- initially unpassivated, dimerized silicon (100) in the buckled p(2×2) structure, after adsorbing 1.7 iodine atoms per nm², 1.18 nm² supercell: r²SCAN+rVV10 (remark: from a provisional projection) mean ICOHP in the starting surface of the silicon–silicon back bonds that remain intact, surface Si subsequently bonded to 1 added I -5.59 eV, mean ICOHP of the intact Si–Si back bonds after modification, for surface Si bonded to 1 added I -5.22 eV
- 4H-SiC(000-1), with one H on each top C atom, after adsorbing 3.1 HCl per nm², 0.98 nm² cell: r²SCAN+rVV10 (remark: a rebuilt layer, which a real surface needn't reach; from a provisional projection; on the hexagonally stacked one of this polytype's two terraces) average C-Si back-bond ICOHP before surface modification (bonds that stay intact, surface C that receives 1 added H) -7.24 eV, post-modification mean ICOHP of surviving back bonds to Si at surface C bonded to 1 added H -7.39 eV